DFT results

Within GGA-PBEsol, In2GaP3 (P3m1) is found to have a frequency of the lowest Γ-point optical mode (negative values denote imaginary frequencies) of 47.17 cm⁻¹, a κl,avg (300 K) of 32.80 W/mK, a lattice thermal conductivity perpendicular to the c axis at room temperature of 33.30 W/mK, a lattice thermal conductivity κL along c at room temperature of 31.81 W/mK and an average κL at room temperature (isotopically pure) of 33.33 W/mK.
Within SCAN, PbCdSTe (P3m1) is found to have a calculated energy gap of 0.96 eV.
Within DD-r2SCANH, CuCrO2 (Cmcm) (at p = 1.5 GPa) is found to have a net magnetic moment μ of 0.00 μB/atom.
Within r2SCAN0, BeZn2S3 (P3m1) is found to have a calculated min. direct gap of 5.136 eV.